antiperovskite Lu<sub>3</sub>AlC by vdW-DF-C09 (remark: doubtful: it includes the strain energy of another functional's geometry) → enthalpy of formation -0.51 eV/atom